Computed values

Experiment gives CuAlO2 (R-3m) a density of 5.104 g/cm³ (rhombohedral, X-ray). Within r2SCAN, delafossite CuAlO₂ [No. 166] is found to have a density of 5.14 g/cm³, an energy above competing phases of -27 meV/atom and a cohesive energy of 5.58 eV/atom.